Computed values

RPBE//rev-vdW-DF2 run on the reaction COOH* → CO* + OH* on Al-terminated NiAl(100) (remark: not checked against measurements) finished: ΔEr (each adsorbed species calculated separately) = -0.98 eV
RPBE//rev-vdW-DF2 run on dissociation of adsorbed NH3 into adsorbed NH2 and H on Si/Ti-terminated C54 TiSi2(131) (a < b < c setting) finished: energy barrier for the surface reaction from the adsorbed initial state = 1.12 eV, transition-state energy referenced to the vapour-phase reactant = 0.09 eV
r2SCAN+rVV10//rev-vdW-DF2 run on the reaction Mo(CH2CHCH2)Cp(CO)2* + O* → MoCp(CO)2* + CH2CH(CH2)O* on Mo(321) precovered with 10.8 O per nm², 1.67 nm² cell (remark: the same calculation in rev-vdW-DF2 missed its lab check on clean surfaces' barriers; the barrier may be far too high, as the path may not begin at the reactant's lowest pose; the surface itself rearranges; the program warned about an electronic state; the layer rearranges into a higher form than its reference, and a lower one may exist; the path's real top is probably higher; the clean surface's value is doubtful; the clean surface was searched harder than the layer; only an estimate, as no saddle converged; it binds differently on the clean surface; the clean surface's cell may differ in width; further bonds break past the saddle) finished: ETS(covered) − ETS(clean), both relative to the gas phase = 8.70 eV
hybrid DFT (HSE06) run on interstitial H in amorphous In-Al oxide (In:Al = 2:1) (remark: a learned potential made the glass; not checked against measurements; the RPA puts such levels lower in energy) finished: SD over sites of the (+1/-1) CTL (hydridic H only at q = -1) = 0.17 eV
transition-state theory on PBEsol run on isolated Ti adatom on Hf(0001) at an A step (square microfacet) (remark: the same calculation in r2SCAN+rVV10 missed its lab check on barriers) finished: step-down hop rate per path at 25 °C = 4e-13 s⁻¹, step-down hop rate per path at 100 °C = 3.6e-08 s⁻¹, step-down hop rate per path at 250 °C = 0.016 s⁻¹, step-down hop rate per path at 400 °C = 21 s⁻¹
optB88-vdW//rev-vdW-DF2 run on SiH3CH3(ads) → CH3(ads) + SiH3(ads) on NiSi2(111) (Si termination, Ni precoverage 15.6 nm⁻²), periodic surface cell of 1.15 square nanometres (remark: not checked against measurements) finished: ΔEr (each adsorbed species calculated separately) = 0.32 eV
r2SCAN+rVV10 with HSE06 band edges run on Mg3CdTe4 (space group P-43m), Ta in an interstitial position, chemically ordered alloy (remark: a lower state may be missing; spin-orbit coupling matters here, and is left out; less sure for a partly filled d or f shell; a charge may not be stable; the host's gap may be too narrow) finished: (+/0) defect level above the top of the valence band = 2.48 eV, donor ionization energy (+/0) = 0.27 eV, acceptor ionization energy (0/-) = 2.57 eV, (0/-) defect level below the bottom of the conduction band = 0.18 eV
DFT (r2SCAN) run on amorphous ternary oxide containing indium and zinc in a mole ratio of 5 to 1, In atom (neighbours O at 2.13, 2.20, 2.23, 2.23, 2.28 and 2.39 Å; nearest metal Zn at 2.87 Å; 2.4 Å from the defect) at an O vacancy (charge +2; the missing O was bonded to 4 In; nearest metals In at 1.8 Å, In at 2.4 Å, In at 2.9 Å, In at 3.0 Å and Zn at 3.2 Å) (remark: not checked against measurements; a learned potential made the glass; without the cell's charged background, about 0.2 eV higher per unit of positive charge; with the core hole its sign may differ) finished: In 1s BE shift (initial state only) vs. mean In BE of the defect-free film = 0.40 eV, In 1s binding energy shift in the initial-state approximation, relative to the same atom without the defect = 0.39 eV